LaScPd6 (P4/mmm) was studied in r2SCAN, where its C$_{11}$ equals 194 GPa, its C$_{12}$ equals 103 GPa, its C$_{13}$ equals 108 GPa, its C$_{33}$ equals 192 GPa, its C$_{44}$ equals 59.0 GPa and its C$_{66}$ equals 61.3 GPa.
RbAlCrF$_{6}$ (Imma, orthorhombic) was studied in r²SCAN+U, where its Curie temp. equals 4.2 K, its mean-field ordering temperature equals 17 K, its Curie–Weiss temperature equals 17 K, its spin-wave bandwidth equals 4.3 meV, its spin-wave stiffness equals 1.7 meV Å² and its exchange stiffness equals 0.02 pJ/m.
Within r2SCAN, TaNb$_{2}$MoCo$_{2}$ (Fmm2, orthorhombic) is found to have a width of the photon-energy range with hyperbolic dispersion of 0.00 eV and a mean imaginary dielectric constant ε₂ due to interband transitions at wavelengths of 800 to 2500 nm of 59.
Within r²SCAN+rVV10 shifted to the HSE06 gap, chalcopyrite LiInSe2 (I-42d) is found to have a calculated absorption onset relative to the band gap of 0.06 eV, an E$_{onset}$ (direct absorption, α = 10/μm) of 3.38 eV, a direct absorption coefficient at 589 nm of 0.00 per μm and an ideal PCE at 0.5 μm absorber thickness (direct transitions only) of 9.3 %.
Within r2SCAN, ScZr2Rh2 (Cmcm) is found to have a Sc 3d PDOS per atom integrated over occupied states of 1.7, a centre of gravity of the occupied Sc 3d states with respect to the Fermi energy of -2.24 eV, a Zr 4d PDOS per atom integrated over occupied states of 3.0, a centre of gravity of the occupied Zr 4d states with respect to the Fermi energy of -2.36 eV, a Rh 4d PDOS per atom integrated over occupied states of 8.3 and a centre of gravity of the occupied Rh 4d states with respect to the Fermi energy of -3.11 eV.
Li$_{2}$Nb$_{2}$OsIrGa$_{2}$ (P$\bar{4}$m2, tetragonal) was studied in r2SCAN, where its ħω_p (intraband, unscreened) equals 3.68 eV, its minimum unscreened ħω_p over polarizations equals 3.61 eV, its energy of the lowest-lying plasmon equals 0.89 eV, its energy width of the transparent range above the plasmon equals 0.00 eV, its solar absorptivity of the opaque material equals 52 % and its daylight transmittance of a 10 nm film equals 19 %.
C11H10N2O2 (P21) was studied in r²SCAN+rVV10, where its electron DOS mass m$_{de}$ equals 8.0 m0, its conduction band effective density of states N$_{c}$ at 300 K equals 5.6e+20 cm⁻³, its gap to the next-higher conduction band equals 0.21 eV, its hole effective mass equals 7.7 m0, its DOS effective mass m*$_{DOS}$ (holes) equals 9.1 m0 and its N$_{v}$ at 300 K equals 6.9e+20 cm⁻³.
SiO$_{2}$ (I4/mcm, tetragonal) was studied in r2SCAN, where its average net Bader charge per Si atom equals 3.38 e and its average net Bader charge per O atom equals -1.69 e.